Computed values

Σ3 [11̄0] (221̄)/(001) asymmetric tilt boundary in CsCl-type IrAl
functional: RPBE
remark: not checked against measurements
separation energy: 3.25 J m⁻²

the Σ11 (113)[1-10] symmetric tilt grain boundary in CsCl-type NiAl
functional: DFT-r2SCAN
remark: not checked against measurements
separation energy: 3.58 J m⁻²